First-principles data

an extra Mo atom in amorphous Zn2SiO4, charge +3, mean over cells by r2SCAN meta-GGA (remark: a learned potential made the glass) -> strain energy of the glass (at the transition state of migration) 5.59 eV